DFT results

According to PBEsol (partly with r²SCAN force constants) + T-matrix and Boltzmann transport, a Pb substitutional on Ge in zincblende Ge₀.₅Si₀.₅ (No. 216) (ordered approximant, 1×10²⁶ neutral defects/m³) (remark: the same calculation in r2SCAN missed its lab check; the real, disordered material conducts heat much less well) has a reduction of the lattice thermal conductivity at 300 K of 63 % and an added thermal resistivity at 300 K of 16 m K/kW.
At the r²SCAN ΔSCF on r²SCAN+rVV10 geometries level, a C atom (bonded to 3 H and Al) of intact adsorbed AlMe3 on (1̄11)-oriented monoclinic HfO₂ after surface hydroxylation (2.3 × 10¹⁴ terminal and 2.3 × 10¹⁴ bridging OH groups/cm²) (adsorbate coverage of 0.76 per nm²) (remark: not checked against measurements) shows a core-level C 1s binding-energy shift (relative to C bonded to 3 H and Al in gaseous AlMe3) of -1.76 eV, an initial-state part of the C 1s shift (relative to C bonded to 3 H and Al in gaseous AlMe3) of -0.70 eV and a final-state (screening) part of the C 1s shift (relative to C bonded to 3 H and Al in gaseous AlMe3) of -1.06 eV.
At the r2SCAN meta-GGA level, an O atom (neighbours Ga at 1.83 Å (which has 4 O), Zn at 1.99 Å (4 O), In at 2.06 Å (4 O); 2.72 Å from the defect) at an O vacancy (charge +1; the missing O was bonded to 3 In; nearest metals In at 1.9 Å, In at 2.0 Å, In at 2.6 Å, Ga at 2.9 Å and In at 3.1 Å) in low-density amorphous structure of InGaZnO₄ at 5.53 grams per cubic centimetre (remark: a learned potential made the glass; this form is never the stable one in HSE06) shows a net s spin on the atom (in its PAW sphere) of 0.005 electrons and a net p spin on the atom (in its PAW sphere) of 0.079 electrons.
According to PBE0-D3(BJ)/SMD//B3LYP-D4, the aqueous reaction SiF-NH + H2O (Si–N cleavage, assisted by H₃PO₄) at a corner of the Si3N4 model cage Si₄(NH)₆ with H termination of the other corners (1 M etchant, 3 more waters treated explicitly, associative channel) (remark: this method missed its lab check) has a Gibbs energy of the reactant complex relative to the separated reactants (25 °C) of 5.3 kJ/mol, a Gibbs energy of the first transition state relative to the separated reactants (Si-O forms, 25 °C) of 17.0 kJ/mol, a Gibbs energy of the first intermediate relative to the separated reactants (adduct, 25 °C) of -8.2 kJ/mol, a Gibbs energy of the second intermediate relative to the separated reactants (adduct, 25 °C) of -23.2 kJ/mol, a Gibbs energy of the third intermediate relative to the separated reactants (adduct, 25 °C) of -46.5 kJ/mol and a Gibbs energy of the fourth transition state relative to the separated reactants (Si-N breaks, 25 °C) of -38.7 kJ/mol.